First-principles data

## Ti₆CuNi (space group P4/mmm, tetragonal)
vdW-DF-cx results
remark: doubtful: it includes the strain energy of another functional's geometry
mixing enthalpy with respect to P4/mmm Ti₃Cu and P4/mmm Ti₃Ni: 12.22 meV/atom